DFT results

Crystal & Symmetry & Theory & Remark & Mixing energy relative to GeSn$_{5}$N$_{8}$ and GeHf$_{5}$N$_{8}$ in the Pm structure [meV atom⁻¹] \\
\hline
GeHf$_{3}$Sn$_{2}$N$_{8}$ & Pm, No. 6 & DFT-HSE06 & doubtful: it includes the strain energy of another functional's geometry & 12.02 \\